Computed values

With PBEsol, we obtain for Hf<sub>2</sub>TlC MAX phase(10-10) surface (14.3 Å film) a surface energy per unit area of 2.5 J/m2. With r2SCAN+D3(BJ), we obtain for a neutral Sn<sub>Bi</sub> center in rhombohedral PbBi<sub>2</sub>SnO<sub>6</sub> (R-3, no. 148) (40-atom cell, from the pure elements) (remark: doubtful: it includes the strain energy of another functional's geometry) a formation energy of 0.2 eV. With PBEsol, we obtain for a Cu<sub>Ni</sub> center (6-fold site) in hexagonal BaCaNi<sub>4</sub>Ge<sub>2</sub> (P-6m2, no. 187) (1 in 16) an electronic density of states near the Fermi level (within about 0.4 eV) of 0.619 states/eV per atom. Calculations on orthorhombic Ti<sub>5</sub>Co<sub>6</sub>Cu(001) surface (Immm, no. 71) (6.0 Å film) with HSE06 yield a theoretical bandgap of 0.0 eV. With r2SCAN+rVV10, we obtain for rhombohedral Sc<sub>2</sub>AsTe (R-3m, no. 166) an electronic density of states near the Fermi level (within about 0.2 eV) of 0.452 states/eV per atom and a mean carrier speed at the Fermi energy of 4.832 10⁵ m/s. With r2SCAN+rVV10, we obtain for the (001) surface of La2PtPd2 (Immm) (12.1 Å film) a vacuum work function of 2.4 eV. Calculations on a neutral V<sub>Ta</sub> center (next to 12 Co and 4 Ta) in tetragonal Ta<sub>3</sub>NbCo<sub>8</sub> (P-4m2, no. 115) (24-atom cell) with N12 yield an electronic density of states near the Fermi level (within about 0.4 eV) of 1.597 states/eV per atom, a spin polarization near E<sub>F</sub> of -12.93 %, a net spin magnetization integrated over the cell of 5.449 μB and a maximum spin magnetic moment on a single atom of 0.442 μB. Calculations on the (100) surface of FePt4Pd4 (I4/mmm) (8.2 Å film) with PBEsol yield a vacuum work function of 5.1 eV. Calculations on tetragonal Ta<sub>5</sub>Mo<sub>4</sub>(110) surface (I4/mmm, no. 139) (6.8 Å film) with r²SCAN yield a surface energy per unit area of 2.9 J/m2. With N12, we obtain for a neutral Cu<sub>i</sub> center in monoclinic Mg<sub>2</sub>Zn<sub>3</sub>S<sub>4</sub>Te (Cm, no. 8) (30-atom cell) (remark: doubtful: the moment doesn't fit the electron count, so bands are partly filled on this k-mesh) a theoretical electronic gap between occupied and empty levels of 0.000 eV. Calculations on a Br<sub>O</sub> center (next to 1 Ir) in tetragonal Ba<sub>2</sub>IrO<sub>4</sub> (I4/mmm, no. 139) (1 in 20) with SevenNet-l3i5 (machine-learned potential) yield a substitution energy of 1.9 eV. Calculations on Mg3Y3PdCu2 (P-62m) with vdW-DF2 (remark: doubtful: it includes the strain energy of another functional's geometry) yield a ΔH<sub>f</sub> of -0.4 eV/atom.